Computed values

Calculations on tetragonal Ca5Au4Pb [P4/mmm, No. 123] with LAK (remark: doubtful) yield an electronic density of states near the Fermi level (within about 0.2 eV) of 0.517 states/eV per atom.
Calculations on hexagonal PtPd15 [P-6m2, No. 187] with SevenNet-l3i5 (machine-learned potential) yield an elastic constant C44 of 40.13 GPa, a Poisson's ratio (Voigt–Reuss–Hill average) of 0.365, an isotropic aggregate V_P of 4.427 km/s, an isotropic aggregate V_S of 2.039 km/s and a Debye temperature Θ_D from the average sound velocity of 274.3 K.
With SOGGA11, we obtain for orthorhombic ordered Cs0.5Rb0.5CdSb0.5As0.5 [Amm2, No. 38] (remark: doubtful: it includes the strain energy of another functional's geometry) an energy relative to the Imm2 ordering of -1.416 meV per atom.
With HSE06, we obtain for TaMoRuCo4Rh [Amm2] (+3% uniaxial strain along [100]) an average volume per atom of 12.4 Å3/atom.
Calculations on tetragonal Ti2InGe [P4/mmm, No. 123] with HSE06 yield an electronic density of states near the Fermi level (within about 0.2 eV) of 0.308 states/eV per atom and a Fermi velocity averaged over the Fermi surface of 6.100 10⁵ m/s.
With LDA, we obtain for triclinic C7H6ClNO2 [P-1, No. 2] (at 3 GPa) a directional harmonic mean hole mass ⟨1/m_h*⟩⁻¹ of 2.173 mₑ.
Calculations on orthorhombic AlSeCl [Pmmn, No. 59] (at 0.5 GPa) with HSE06+D3 yield a first-shell Cl bond distance (max.) of 2.353 Å and a relative volume change of -2.407 %.
With PBEsol, we obtain for CaFeSn [P4/nmm] a lowest ω_opt(Γ) (< 0 if imaginary) of 20.14 cm^-1.
With r2SCAN, we obtain for tetragonal LiMnBi [P4/nmm, No. 129] a total magnetic moment per atom of 0.00 μB per atom.
With PBEsol+SOC, we obtain for cubic Cs2LiOsC6N6 [Fm-3m, No. 225] (remark: doubtful: the run may have ended in a false, metastable or unconverged electronic or spin state) a total magnetic moment per atom of 0.03 μB per atom.
Calculations on orthorhombic UCo2Si2 [Fmmm, No. 69] (+2% biaxial strain in the (001) plane) with PBEsol yield a total magnetic moment per atom of 0.22 μB per atom.
Calculations on orthorhombic MgSiN2 [Pna21] (at 4 GPa) with r2SCAN yield an average volume per atom of 10.4 Å3/atom.
Calculations on tetragonal SrTaO3 [I4/mcm, No. 140] with MS1 yield an electronic density of states near the Fermi level (within about 0.2 eV) of 0.241 states/eV per atom.
With r²SCAN-L, we obtain for orthorhombic CoCuO4 [Cmmm, No. 65] (on the lattice of IrCuO4) an electronic density of states near the Fermi level (within about 0.2 eV) of 0.590 states/eV per atom, a spin polarisation of the electronic states near the Fermi level of -42.10 % and a largest single-site spin moment (m_max) of 0.883 Bohr magnetons.
Calculations on rhombohedral Sc4PtNi2Ga [R-3m, No. 166] with PBEsol yield an elastic constant C33 of 190.0 GPa, an elastic constant C44 of 40.28 GPa, a Poisson's ratio (Voigt–Reuss–Hill average) of 0.330, an isotropic aggregate V_P of 5.031 km/s, an isotropic aggregate V_S of 2.537 km/s and a Debye temperature Θ_D from the average sound velocity of 332.1 K.
With WC, we obtain for L12 titanium trialuminide (-0.75% biaxial strain in the (001) plane) a calculated bandgap of 0.00 eV. Measurements on unstrained TiAl3 (phase not stated) find a band gap of 0 eV (metallic, no gap).